DFT results

Within GGA-PBEsol, the (100) surface plane of Ba₃Al₂Ge₂ in Immm, No. 71 (6.5 Å thick film) is found to have a surface energy of 0.8 J/m².
Within GGA-PBEsol, the (010) surface plane of ordered Rb₀.₂K₀.₈F in C2/m, No. 12 (7.6 Å thick film) is found to have a surface energy of 0.4 J/m².
The (112̄0) surface plane of MgCd₃Se₃Te in P3m1, No. 156 (10.9 Å thick film) was studied in GGA-PBEsol, where its surface energy equals 0.3 J/m².
The (100) surface plane of Ti₂VO₆ in Pnnm, No. 58 (4.7 Å thick film) was studied in HSE, where its surface energy equals 0.9 J/m².
The (010) surface plane of CuZn₃Ga in Cmcm, No. 63 (11.5 Å thick film) was studied in vdW-DF-C09 (remark: doubtful: it includes the strain energy of another functional's geometry), where its surface energy equals 1.6 J/m².
The (010) surface of BaNiF4 in Cmc21 (14.4 Å film) was studied in r²SCAN, where its surface energy equals 0.4 J/m².
The (101̄0) surface plane of Hf₂VC₃ in P3̄m1, No. 164 (5.5 Å thick film) was studied in GGA-PBEsol, where its surface energy equals 3.3 J/m².
The (010) surface plane of CaMg₅Cu₂ in Immm, No. 71 (12.3 Å thick film) was studied in PET-MAD-S 1.6 (machine-learned potential), where its surface energy equals 0.8 J/m².
The (110) surface plane of Cs₂RbFeF₆ in Fm3̄m, No. 225 (13.0 Å thick film) was studied in r²SCAN, where its surface energy equals 0.3 J/m².
The (110) surface plane of La₂Rh₂Ga in Cmce, No. 64 (10.1 Å thick film) was studied in SG4 (remark: doubtful: it includes the strain energy of another functional's geometry), where its surface energy equals 1.3 J/m².
The (001) surface of NiTi in P21/m (4.6 Å film) was studied in rMS-RPBEl (remark: doubtful: it includes the strain energy of another functional's geometry), where its surface energy equals 1.8 J/m².
Within r²SCAN, the (100) surface plane of Au₄Ag₅In in C2/m, No. 12 (21.7 Å thick film) is found to have a surface energy of 1.1 J/m².
Within EAM (force field), the (11-20) surface of PtPd5 in P-6m2 (4.1 Å film) is found to have a surface energy of 2.0 J/m².
The (100) surface of FePt2Ni in I-4m2 (3.7 Å film) was studied in r²SCAN, where its surface energy equals 2.2 J/m².
The (100) surface plane of LaAgCu in C2/m, No. 12 (8.1 Å thick film) was studied in PET-OMAD-S (machine-learned potential), where its surface energy equals 1.1 J/m².
The (001) surface plane of MgYGe in I4/mmm, No. 139 (7.6 Å thick film) was studied in WC (remark: doubtful: it includes the strain energy of another functional's geometry), where its surface energy equals 1.0 J/m².
Within GGA-PBEsol, the (100) surface plane of NbV₆Mo₂ in C2/m, No. 12 (9.1 Å thick film) is found to have a surface energy of 3.0 J/m².
Within LDA, the (100) surface plane of sodium zinc arsenate (NaZnAsO₄) in I4̄, No. 82 (5.1 Å thick film) (remark: doubtful: it includes the strain energy of another functional's geometry) is found to have a surface energy of 0.5 J/m².
Within r²SCAN, the (11-20) surface of BaRhZn2 in R3m (4.4 Å film) is found to have a surface energy of 0.7 J/m².
Within PET-MAD-S 1.6 (machine-learned potential), the (100) surface of BeGeN2 in Pna21 (10.3 Å film) is found to have a surface energy of 2.2 J/m².
The (101̄0) surface plane of Ba₂PdSn₆ in P3̄m1, No. 164 (5.9 Å thick film) was studied in HSE (remark: doubtful: it includes the strain energy of another functional's geometry), where its surface energy equals 0.4 J/m².
The (010) surface plane of RhNbO₄ in P2/c, No. 13 (5.7 Å thick film) was studied in r²SCAN, where its surface energy equals 1.5 J/m².
Within GGA-PBEsol, the (110) surface plane of Sr₂Ca₂Mg in I4/mmm, No. 139 (14.7 Å thick film) is found to have a surface energy of 0.5 J/m².
The (110) surface plane of VCrFeSi in F4̄3m, No. 216 (8.0 Å thick film) was studied in r²SCAN (remark: doubtful), where its surface energy equals 2.2 J/m².